DFT results

orthorhombic NH$_{4}$Li$_{2}$Be$_{2}$F$_{7}$ [Pnma] / r²SCAN+rVV10 / crystallographic density D$_{x}$: 2.14 g/cm^3 / signed distance to the hull of all other phases (positive above): -1 meV/atom / energy of cohesion: 4.47 eV/atom
tetragonal BeP$_{2}$O$_{4}$F$_{4}$ [I$\bar{4}$2d] / DFT (r2SCAN) / crystallographic density D$_{x}$: 2.06 g/cm^3 / energy of cohesion: 5.05 eV/atom
orthorhombic Pb$_{2}$TiO$_{4}$ [Imm2] / vdW-DF-cx / crystallographic density D$_{x}$: 8.12 g/cm^3
orthorhombic magnesium diselenite (MgSe$_{2}$O$_{5}$) [Pbcn] / r²SCAN+rVV10 / crystallographic density D$_{x}$: 4.14 g/cm^3 / signed distance to the hull of all other phases (positive above): -36 meV/atom / energy of cohesion: 4.15 eV/atom
hexagonal SrAlSi [P$\bar{6}$m2] / DFT (r2SCAN) / crystallographic density D$_{x}$: 3.18 g/cm^3 / signed distance to the hull of all other phases (positive above): -35 meV/atom / energy of cohesion: 3.82 eV/atom / total DOS at the Fermi energy: 0.38 per eV per atom
monoclinic CsBTeS [C2/m] / r²SCAN+rVV10 / crystallographic density D$_{x}$: 3.62 g/cm^3 / signed distance to the hull of all other phases (positive above): 162 meV/atom / energy of cohesion: 3.88 eV/atom
In5Sb [C2/m] / r²SCAN+rVV10 / crystallographic density D$_{x}$: 7.30 g/cm^3 / energy of cohesion: 2.69 eV/atom / total DOS at the Fermi energy: 0.413 per eV per atom
KSr3Cu4 [P-6m2] / DFT (r2SCAN) / crystallographic density D$_{x}$: 3.59 g/cm^3 / signed distance to the hull of all other phases (positive above): 30 meV/atom / energy of cohesion: 2.76 eV/atom / total DOS at the Fermi energy: 0.53 per eV per atom
hexagonal TaBeB [P6$_{3}$/mmc] / DFT (r2SCAN) / crystallographic density D$_{x}$: 11.26 g/cm^3 / signed distance to the hull of all other phases (positive above): 18 meV/atom / energy of cohesion: 6.69 eV/atom / total DOS at the Fermi energy: 0.08 per eV per atom
cubic Li$_{3}$InH [Pm$\bar{3}$m] / DFT (PBE) / crystallographic density D$_{x}$: 3.16 g/cm^3 / signed distance to the hull of all other phases (positive above): 98 meV/atom / energy of cohesion: 2.13 eV/atom / total DOS at the Fermi energy: 0.27 per eV per atom
orthorhombic SrCu [Cmcm] / DFT (r2SCAN) / crystallographic density D$_{x}$: 4.44 g/cm^3 / signed distance to the hull of all other phases (positive above): 44 meV/atom / energy of cohesion: 2.88 eV/atom / total DOS at the Fermi energy: 0.56 per eV per atom
monoclinic RbBiO$_{2}$ [C2/c] / DFT (r2SCAN) / crystallographic density D$_{x}$: 6.29 g/cm^3
tetragonal Zr$_{3}$Ga [I$\bar{4}$] / DFT (PBE) / crystallographic density D$_{x}$: 6.65 g/cm^3 / signed distance to the hull of all other phases (positive above): 31 meV/atom / energy of cohesion: 5.63 eV/atom / total DOS at the Fermi energy: 1.08 per eV per atom
cubic MgNi$_{2}$Ga [Fm$\bar{3}$m] / DFT (r2SCAN) / crystallographic density D$_{x}$: 7.01 g/cm^3 / signed distance to the hull of all other phases (positive above): 41 meV/atom / energy of cohesion: 3.77 eV/atom / total DOS at the Fermi energy: 0.56 per eV per atom
Cs2LiCeCl6 [Fm-3m] / r²SCAN+rVV10 / crystallographic density D$_{x}$: 3.52 g/cm^3 / signed distance to the hull of all other phases (positive above): 7 meV/atom / energy of cohesion: 4.03 eV/atom
rhombohedral TlInI$_{2}$ [R$\bar{3}$m] / r²SCAN+rVV10 / crystallographic density D$_{x}$: 5.71 g/cm^3 / signed distance to the hull of all other phases (positive above): 39 meV/atom / energy of cohesion: 2.54 eV/atom
cubic molybdenum dihydride (MoH$_{2}$) [Fm$\bar{3}$m] / DFT (r2SCAN) / crystallographic density D$_{x}$: 7.67 g/cm^3 / signed distance to the hull of all other phases (positive above): 75 meV/atom / energy of cohesion: 3.36 eV/atom / total DOS at the Fermi energy: 0.38 per eV per atom
celestine (strontium sulfate) / DFT (r2SCAN) / crystallographic density D$_{x}$: 3.96 g/cm^3 / signed distance to the hull of all other phases (positive above): -324 meV/atom / energy of cohesion: 5.11 eV/atom; vs observed: density 3.96 g/cm³ (288 to 298 K)
W2BeB2 [Immm] / DFT (r2SCAN) / crystallographic density D$_{x}$: 13.48 g/cm^3 / signed distance to the hull of all other phases (positive above): 31 meV/atom / energy of cohesion: 6.76 eV/atom / total DOS at the Fermi energy: 0.35 per eV per atom
monoclinic MgBeS$_{4}$ [P2$_{1}$/c] / DFT (r2SCAN) / crystallographic density D$_{x}$: 2.71 g/cm^3 / signed distance to the hull of all other phases (positive above): 191 meV/atom / energy of cohesion: 3.66 eV/atom
Y2ZrO5 [P21/c] / DFT (r2SCAN) / crystallographic density D$_{x}$: 5.40 g/cm^3 / signed distance to the hull of all other phases (positive above): 53 meV/atom / energy of cohesion: 7.31 eV/atom
tetragonal TlAlO$_{2}$ [I$\bar{4}$2d] / DFT (r2SCAN) / crystallographic density D$_{x}$: 7.21 g/cm^3 / signed distance to the hull of all other phases (positive above): 16 meV/atom / energy of cohesion: 5.15 eV/atom
KBiS2 [R-3m] / r²SCAN+rVV10 / crystallographic density D$_{x}$: 4.83 g/cm^3 / signed distance to the hull of all other phases (positive above): -74 meV/atom / energy of cohesion: 3.36 eV/atom
Nb2CoGa8 [P4/mmm] / DFT-LDA / crystallographic density D$_{x}$: 8.19 g/cm^3 / total DOS at the Fermi energy: 0.56 per eV per atom